Computed values

| Formula | System | Theory | Remark | Result |
|---|---|---|---|---|
| amorphous SiO2 dried to 1.4 free OH per nm², with strained Si atoms exposed | reaction O-H* + Ru(tmm)(CO)3 → O-Ru(CO)3(tmm·H)* (Ru(tmm)(CO)3 = tricarbonyl(trimethylenemethane)ruthenium) at a full inhibitor layer of butanethiol (bound by BuSH → C4H9S* + H*; 0.7 per nm²), 1.45 nm² supercell | HSE06-D3(BJ)//r2SCAN+rVV10 | not checked against measurements; one patch of a glass that a learned potential made; the slab has a lower form | reaction energy (from the separated reactants to the adsorbed products) -0.88 eV |
| clean Mo(110) surface | reaction C6H5* + H2 → C6H6 + H* at a full inhibitor layer of C6H6 (bound by C6H6 → C6H5* + ½ H2; 2.6 per nm²), 1.54 nm² supercell | RPBE//r2SCAN+rVV10 | r2SCAN+rVV10 missed its lab check on layers' densities and losses | reaction energy (from the separated reactants to the adsorbed products) -0.74 eV; reaction energy (from the separated reactants to the separated products) -0.60 eV; reaction energy (from the separated reactants to the separated products, with the surface annealed) -0.73 eV; desorption energy of the gaseous product 0.14 eV |
| clean Cu(100) surface | (cyclopentadienyl)tris(dimethylamido)hafnium adsorbed, 1.01 nm² supercell | optB88-vdW//r2SCAN+rVV10 | not checked against measurements; crowded by its periodic images; the adsorbed molecule has a nearly broken bond | molecular adsorption energy (negative if bound) -1.33 eV |
| aminated monoclinic HfO2(001) with 3.8 × 10¹⁴ cm⁻² bridging NH2 and 3.8 × 10¹⁴ cm⁻² bridging OH | reaction N-H* + HfCl4 → N-HfCl3* + HCl, 1.06 nm² supercell | ωB97M-V//r2SCAN+rVV10 | not checked against measurements; the slab has a lower form | reaction energy (from the separated reactants to the adsorbed products) -1.61 eV; reaction energy (from the separated reactants to the separated products) -1.18 eV; desorption energy of the gaseous product 0.43 eV |
| clean Ru(0001) surface | reaction C7H18NSi* → CH2* + C6H16NSi* at a full inhibitor layer of (diethylamino)trimethylsilane (bound by SiMe3(NEt2) → SiC7H18N* + ½ H2; 1.9 per nm²), 1.57 nm² supercell | r2SCAN+rVV10 | - | Si-C distance at the transition state (a bond that the reaction breaks) 2.08 Å; lower bound on the transition state's imaginary frequency 144 cm-1; zero-point correction to the activation barrier -0.04 eV |
| amorphous Si3N4, surface groups: 4.3 NH2/nm² + 4.3 NH/nm² | reaction [C6H5O]* + Ru(EtCp)2 → EtCp* + [C6H5O]Ru(EtCp) (Ru(EtCp)2 = bis(ethylcyclopentadienyl)ruthenium) at a full inhibitor layer of phenol (bound by phenol → C6H5O* + H*; 1.7 per nm²), 1.16 nm² periodic slab, gas held at 10 Pa | transition-state theory on ωB97M-V//r2SCAN+rVV10 | not checked against measurements; from a constrained structure, not a true saddle; its edge-sharing tetrahedra may be unusually reactive; one patch of a glass that a learned potential made; the slab has a lower form; with estimated vibrations | log10 of the rate constant of the reaction from the adsorbed state in s⁻¹ (250 °C) -43.7 |
| F-terminated TiN(111) (a full F monolayer on the sites of the next N layer) | reaction F* + MoCl5 → Cl* + MoFCl4, 0.93 nm² supercell | RPBE//r2SCAN+rVV10 | r2SCAN+rVV10 missed its lab check on barriers; an approximate top, which may be no true saddle | activation barrier (from the adsorbed state) 1.79 eV; transition-state energy (relative to the separated reactants) 1.93 eV |
| clean W(110) surface | bis(acetylacetonato)dioxomolybdenum adsorbed on a full inhibitor layer of acetic acid (bound by AcOH → C2H3O2* + ½ H2; 7.4 per nm²), 1.48 nm² supercell | r2SCAN+rVV10 | - | shortest distance from the molecule's O to an inhibitor's H 2.16 Å; height of the precursor's Mo above the undisturbed layer's top heavy atom 3.2 Å; net Bader charge of the adsorbed molecule -0.23 e |
| non-crystalline Al2O3 with an areal fluorine density of 7.2 atoms nm⁻² | HfCl4 adsorbed on a full inhibitor layer of (dimethylamino)trimethylsilane (bound by SiMe3(NMe2) → SiMe3(NMe2)*; 0.9 per nm²), 1.11 nm² supercell | rev-vdW-DF2//r2SCAN+rVV10 | not checked against measurements; includes a rearrangement of the surface; one patch of a glass that a learned potential made; the slab has a lower form | molecular adsorption energy (negative if bound) -1.14 eV |